In<sub>6</sub>PAs<sub>4</sub>Sb (Pmm2, #25) by DFT (PBEsol) (remark: without LO-TO splitting) → top zone-centre optical mode 292 cm^-1
Ba<sub>4</sub>Pt<sub>2</sub>ZnCuSb<sub>4</sub> (Imm2, #44), -2% uniaxial strain parallel to [001] by DFT (PBEsol) (remark: without LO-TO splitting) → top zone-centre optical mode 195 cm^-1